Calculated properties

The reaction [C5H7O2]* + Ru(chd)(CO)3 → [C5H7O2]Ru(chd)(CO)2* + CO (Ru(chd)(CO)3 = tricarbonyl(1,3-cyclohexadiene)ruthenium) at a full inhibitor layer of acetylacetone (enol) (bound by Hacac → C5H7O2* + ½ H2; 2.5 per nm²), less one molecule per cell, on clean ruthenium (0001) surface (1.57 nm² surface unit cell) was studied in r2SCAN+rVV10 (remark: not checked against measurements; an unconfirmed saddle), where its transition-state energy referenced to the reactants at infinite separation equals -0.45 eV and its activation energy Ea referenced to the adsorbed state equals 2.75 eV. The reaction P=O + NH3 → P(NH2)-OH of one molecule with one P=O bond in glassy phosphosilicate network of composition Si32P4O74 with 0.125 P atoms per Si (attack on P at one representative 1.46 Å double bond whose O is attached to 1 P, with P–O distances of 1.46, 1.55, 1.57 and 1.58 Å around the attacked atom) was studied in r2SCAN on r2SCAN+rVV10 geometries (remark: barely checked against measurements; the glass is a bond-switching model; probably about 0.2 eV too low, to judge by coupled cluster on molecules), where its ΔE‡ (relative to the separated gas molecule and glass) equals 1.78 eV. Within optB88-vdW//r2SCAN+rVV10, the reaction Mo(cht)(CO)3 → C10H7MoO3* + H* (by C-H scission; Mo(cht)(CO)3 = tricarbonyl(cycloheptatriene)molybdenum) at a full inhibitor layer of acetylacetone (enol) (bound by Hacac → C5H7O2* + ½ H2; 2.7 per nm²) on clean tungsten (110) surface (1.48 nm² surface unit cell) (remark: not checked against measurements) is found to have a transition-state energy referenced to the reactants at infinite separation of 2.36 eV, an activation energy Ea referenced to the adsorbed state of 3.12 eV and a TS energy on the inhibited surface relative to that on the uninhibited surface, each at its best site of 7.08 eV. Within HSE06-D3(BJ)//r2SCAN+rVV10, the reaction O-H* + MoCl5 → O-MoCl4* + HCl at a full inhibitor layer of aniline (bound by aniline + OH* → C6H6N* + H2O; 4.5 per nm²), less one molecule per cell, on amorphous Al2O3 with 7.2 OH per nm² (1.11 nm² cell) (remark: not checked against measurements; a surface atom is drawn up, over an unknown barrier; an unconfirmed saddle; one patch of a glass that a learned potential made; the slab has a lower form) is found to have a transition-state energy referenced to the reactants at infinite separation of 1.01 eV, an activation energy Ea referenced to the adsorbed state of 1.75 eV and a TS energy on the inhibited surface relative to that on the uninhibited surface, each at its best site of 2.46 eV. Within r2SCAN+rVV10, the reaction Ru(tmm)(CO)3 → Ru(tmm)(CO)2* + CO* (Ru(tmm)(CO)3 = tricarbonyl(trimethylenemethane)ruthenium) at a full inhibitor layer of benzenethiol (bound by PhSH → C6H5S* + ½ H2; 2.8 per nm²), less one molecule per cell, on clean TiN(100) (1.78 nm² surface unit cell) (remark: not checked against measurements; a spectator ligand has slipped on or left its metal; an unconfirmed saddle) is found to have a transition-state energy referenced to the reactants at infinite separation of 0.48 eV and a TS energy on the inhibited surface relative to that on the uninhibited surface, each at its best site of 1.25 eV. The reaction Si-O + H2 → Si-H + H-O of one molecule with one Si-O bond in organosilicate glass (SiCOH) with one methyl group to each Si (modelled as Si22C22O33H66) (lowest found in a search over such bonds) was studied in r2SCAN+rVV10 (remark: barely checked against measurements; the glass is a bond-switching model; probably about 0.2 eV too low, to judge by coupled cluster on molecules), where its ΔE‡ (relative to the separated gas molecule and glass) equals 2.45 eV. Within ωB97M-V//r2SCAN+rVV10, the reaction O-H* + ZrCl4 → O-ZrCl3* + HCl at a full inhibitor layer of (dimethylamino)trimethylsilane (bound by SiMe3(NMe2) + H* → SiC3H9* + C2H7N; 2.8 per nm²) on amorphous SiO2 surface with an OH density of 4.1 nm⁻² (1.45 nm² surface unit cell) (remark: not checked against measurements; one patch of a glass that a learned potential made; the slab has a lower form) is found to have a transition-state energy referenced to the reactants at infinite separation of 0.42 eV, an activation energy Ea referenced to the adsorbed state of 1.07 eV, a TS energy on the inhibited surface relative to that on the uninhibited surface, each at its best site of 1.11 eV, a ΔE_rxn (separated reactants → adsorbed products) of 0.11 eV and a reaction energy between isolated reactants and isolated products of -0.07 eV. The reaction HfCl4 → HfCl3* + Cl* at a full inhibitor layer of ethanol (bound by EtOH + OH* → C2H5O* + H2O; 5.9 per nm²), less one molecule per cell, on amorphous HfO2 surface with an OH density of 6.7 nm⁻² (1.19 nm² surface unit cell) was studied in HSE06-D3(BJ)//r2SCAN+rVV10 (remark: not checked against measurements; one patch of a glass that a learned potential made; the top may be a constrained point on the way into the layer), where its transition-state energy referenced to the reactants at infinite separation equals -1.21 eV and its TS energy on the inhibited surface relative to that on the uninhibited surface, each at its best site equals 1.16 eV. Within ωB97M-V//r2SCAN+rVV10, the reaction O-H* + Ru(tmm)(CO)3 → O-Ru(CO)3(tmm·H)* (Ru(tmm)(CO)3 = tricarbonyl(trimethylenemethane)ruthenium) at a full inhibitor layer of trimethoxy(propyl)silane (bound by Si(nPr)(OMe)3 + H* → SiC5H13O2* + CH4O; 2.3 per nm²) on hydroxylated monoclinic ZrO2(-111), with 4.5 bridging OH per nm² (1.33 nm² cell) (remark: not checked against measurements; from a constrained structure, not a true saddle) is found to have a transition-state energy referenced to the reactants at infinite separation of 3.21 eV, an activation energy Ea referenced to the adsorbed state of 3.76 eV and a TS energy on the inhibited surface relative to that on the uninhibited surface, each at its best site of 2.76 eV. The reaction Ru(C5H5)* + H2 → RuH(C5H5)* + H* (with that H on an atom that held the fragment) on amorphous Si3N4 with 4.3 NH2 and 4.3 NH per nm², carrying the product of N-H* + RuCp2 → N-Ru(C5H5)* + CpH (1.16 nm² surface unit cell) was studied in r2SCAN+rVV10 (remark: not checked against measurements; its edge-sharing tetrahedra may be unusually reactive; one patch of a glass that a learned potential made; the slab has a lower form), where its transition-state energy referenced to the reactants at infinite separation equals 0.59 eV and its ΔE_rxn (separated reactants → adsorbed products) equals -0.37 eV. Within r2SCAN+rVV10, the reaction [O]* + Ru(tmm)(CO)3 → [O]Ru(tmm)(CO)2* + CO (Ru(tmm)(CO)3 = tricarbonyl(trimethylenemethane)ruthenium) at a full inhibitor layer of acetic acid (bound by AcOH → C2H3O* + O* + ½ H2; 3.9 per nm²), less one molecule per cell, on bare Mo(110) (1.54 nm² cell) (remark: not checked against measurements; from a constrained structure, not a true saddle; the top may be a constrained point on the way into the layer) is found to have a transition-state energy referenced to the reactants at infinite separation of -0.09 eV. The reaction [C5H4N]* + Hf(OtBu)4 → OtBu* + [C5H4N]Hf(OtBu)3* (Hf(OtBu)4 = tetrakis(tert-butoxo)hafnium) at a full inhibitor layer of pyridine (bound by pyridine → C5H4N* + ½ H2; 4.7 per nm²), less one molecule per cell, on bare Cu(111) (1.48 nm² cell) was studied in optB88-vdW//r2SCAN+rVV10 (remark: not checked against measurements; a surface atom is drawn up, over an unknown barrier; from a constrained structure, not a true saddle), where its transition-state energy referenced to the reactants at infinite separation equals 1.64 eV and its activation energy Ea referenced to the adsorbed state equals 2.89 eV.